[B2GP-PLYP-D3(BJ)//ωB97X-D3(BJ)] gas-phase ion-pair formation e⁻ + SiPhCl2 → SiCl2⁻ + Ph⁺ + e⁻ (remark: not checked against measurements): reaction threshold energy from thermochemistry at 0 K = 9.57 eV
[r2SCAN-D4//ωB97X-D3(BJ)] the gas-phase dissociative electron attachment e⁻ + SnH3F → SnH3⁻ + F (remark: not checked against measurements): reaction threshold energy from thermochemistry at 0 K = 3.12 eV
[B2GP-PLYP-D3(BJ)//ωB97X-D3(BJ)] the gas-phase dissociative ionization e⁻ + AsF3 → AsF2 + F⁺ + 2 e⁻ (remark: not checked against measurements): reaction threshold energy from thermochemistry at 0 K = 22.30 eV
[ωB97M-V//ωB97X-D3(BJ)] electron-induced dipolar dissociation of gaseous MoO2Cl2(AsH3) into Cl⁻ and MoO2Cl(AsH3)⁺ (remark: not checked against measurements): reaction threshold energy from thermochemistry at 0 K = 7.35 eV
[ωB97M-V//ωB97X-D3(BJ)] process e⁻ + SiH2(SH) → SiH2⁻ + SH (DEA, gas phase) (remark: not checked against measurements): reaction threshold energy from thermochemistry at 0 K = 1.77 eV
[PBE0-D3(BJ)//ωB97X-D3(BJ)] electron-induced dipolar dissociation of gaseous SiH2Br into H⁻ and SiHBr⁺ (remark: not checked against measurements): reaction threshold energy from thermochemistry at 0 K = 10.85 eV
[ωB97M-V//ωB97X-D3(BJ)] gas-phase dissociative ionization e⁻ + Rh(C5Me5)(C2H4) → Rh(C2H4)⁺ + C5Me5 + 2 e⁻ (remark: not checked against measurements): reaction threshold energy from thermochemistry at 0 K = 10.17 eV
[PBE0-D3(BJ)//ωB97X-D3(BJ)] gas-phase dissociative electron attachment e⁻ + AlMe(OSiMe3) → AlMe + OSiMe3⁻ (remark: not checked against measurements): reaction threshold energy from thermochemistry at 0 K = 1.46 eV
[ωB97M-V//ωB97X-D3(BJ)] electron-attachment-induced fragmentation of vapor-phase InH(OH)2 into In(OH)2⁻ and neutral H (remark: not checked against measurements): reaction threshold energy from thermochemistry at 0 K = 0.53 eV
[r2SCAN-D4//ωB97X-D3(BJ)] gas-phase ion-pair formation e⁻ + B(SMe)3 → B(SMe)2⁺ + SMe⁻ + e⁻ (remark: not checked against measurements): reaction threshold energy from thermochemistry at 0 K = 8.78 eV
[B2GP-PLYP-D3(BJ)//ωB97X-D3(BJ)] the gas-phase dissociative ionization e⁻ + ZrCl2(NH2) → ZrCl2 + NH2⁺ + 2 e⁻ (remark: not checked against measurements): reaction threshold energy from thermochemistry at 0 K = 15.64 eV
[PBE0-D3(BJ)//ωB97X-D3(BJ)] gas-phase ion-pair formation e⁻ + SiH(NEt2)2 → SiH(NEt2)⁻ + NEt2⁺ (rearranged) + e⁻ (remark: not checked against measurements): reaction threshold energy from thermochemistry at 0 K = 7.18 eV
[ωB97M-V//ωB97X-D3(BJ)] EI fragmentation HfO(OH)2 + e⁻ → [OH]⁺ + HfO(OH) + 2e⁻ (gas phase) (remark: not checked against measurements): reaction threshold energy from thermochemistry at 0 K = 18.20 eV
[r2SCAN-D4//ωB97X-D3(BJ)] the gas-phase dissociative ionization e⁻ + TeMe → Te⁺ + CH3 + 2 e⁻ (remark: not checked against measurements): reaction threshold energy from thermochemistry at 0 K = 11.16 eV
[PBE0-D3(BJ)//ωB97X-D3(BJ)] electron-impact ion-pair formation from gas-phase AlCl2(OCH2CF3) yielding AlCl2⁺ and OCH2CF3⁻ (remark: not checked against measurements): reaction threshold energy from thermochemistry at 0 K = 10.34 eV
[r2SCAN-D4//ωB97X-D3(BJ)] the gas-phase dissociative ionization e⁻ + GeCl2(PMe3) → GeCl(PMe3)⁺ + Cl + 2 e⁻ (remark: not checked against measurements): reaction threshold energy from thermochemistry at 0 K = 10.11 eV
[PBE0-D3(BJ)//ωB97X-D3(BJ)] the gas-phase dissociative electron attachment e⁻ + IrCp(C2Me2) → IrCp⁻ + MeC≡CMe, C2Me2: 2-butyne (remark: not checked against measurements): reaction threshold energy from thermochemistry at 0 K = 3.35 eV
[ωB97M-V//ωB97X-D3(BJ)] gas-phase dissociative electron attachment e⁻ + ScCl2(NHMe) → ScCl2 + NHMe⁻ (remark: not checked against measurements; unsure, as CCSD(T) disagrees): reaction threshold energy from thermochemistry at 0 K = 3.65 eV
[r2SCAN-D4//ωB97X-D3(BJ)] gas-phase dissociative electron attachment e⁻ + iPrNH2 → NHiPr⁻ + H, parent molecule: isopropylamine (remark: not checked against measurements): reaction threshold energy from thermochemistry at 0 K = 3.41 eV
[CCSD(T)//ωB97X-D3(BJ)] electron-attachment-induced fragmentation of vapor-phase WF4Cl into WF4⁻ and neutral Cl (remark: not checked against measurements): reaction threshold energy from thermochemistry at 0 K = 1.07 eV
[r2SCAN-D4//ωB97X-D3(BJ)] electron-attachment-induced fragmentation of vapor-phase CFCl2Br into CCl2Br⁻ and neutral F (remark: not checked against measurements): reaction threshold energy from thermochemistry at 0 K = 2.31 eV
[ωB97M-V//ωB97X-D3(BJ)] gas-phase dissociative electron attachment e⁻ + Mo(EtCp)(CO) → Mo(EtCp)⁻ + CO (remark: not checked against measurements): reaction threshold energy from thermochemistry at 0 K = 1.20 eV
[ωB97M-V//ωB97X-D3(BJ)] gas-phase dissociative electron attachment e⁻ + SnMe3(Me-amd) → SnMe3⁻ + Me-amd, Me-amd: N,N'-dimethylacetamidinato (remark: not checked against measurements): reaction threshold energy from thermochemistry at 0 K = 1.58 eV
[PBE0-D3(BJ)//ωB97X-D3(BJ)] the gas-phase ion-pair formation e⁻ + nPrCOOH → CH2C(O)OH⁻ + C2H5⁺ + e⁻, parent molecule: butyric acid (remark: not checked against measurements): reaction threshold energy from thermochemistry at 0 K = 10.00 eV
[r2SCAN-D4//ωB97X-D3(BJ)] the gas-phase dissociative electron attachment e⁻ + Hf(OMe)3(SMe) → Hf(OMe)2(SMe) + OCH3⁻ (remark: not checked against measurements): reaction threshold energy from thermochemistry at 0 K = 3.58 eV
[r2SCAN-D4//ωB97X-D3(BJ)] gas-phase dissociative electron attachment e⁻ + CoMe(CO)3 → Co(CO)3⁻ + CH3 (remark: not checked against measurements; the double hybrid and the other functionals disagree; a ground state's spin is unsure): reaction threshold energy from thermochemistry at 0 K = -0.43 eV
[B2GP-PLYP-D3(BJ)//ωB97X-D3(BJ)] gas-phase ion-pair formation e⁻ + TiCp2Me2 → TiCp2Me⁺ + CH3⁻ + e⁻ (remark: not checked against measurements): reaction threshold energy from thermochemistry at 0 K = 7.97 eV
[r2SCAN-D4//ωB97X-D3(BJ)] gas-phase dissociative ionization e⁻ + GeMe3(NC4H8) → GeMe3 + NC4H8⁺ (rearranged) + 2 e⁻, ligand: pyrrolidino (remark: not checked against measurements): reaction threshold energy from thermochemistry at 0 K = 8.30 eV
[r2SCAN-D4//ωB97X-D3(BJ)] dissociative (e,2e) ionization of gas-phase Au(C2H4) to Au⁺ and neutral C2H4 (remark: not checked against measurements): reaction threshold energy from thermochemistry at 0 K = 10.41 eV
[CCSD(T)//ωB97X-D3(BJ)] gas-phase dissociative electron attachment e⁻ + TeMe(SMe) → TeMe + SMe⁻ (remark: not checked against measurements): reaction threshold energy from thermochemistry at 0 K = 0.31 eV
[B2GP-PLYP-D3(BJ)//ωB97X-D3(BJ)] gas-phase dissociative electron attachment e⁻ + RuMeCl → RuMe⁻ + Cl (remark: not checked against measurements; a ground state's spin is unsure): reaction threshold energy from thermochemistry at 0 K = 3.03 eV
[r2SCAN-D4//ωB97X-D3(BJ)] the gas-phase dissociative electron attachment e⁻ + PtBr(CO) → Pt(CO)⁻ + Br (remark: not checked against measurements): reaction threshold energy from thermochemistry at 0 K = 1.41 eV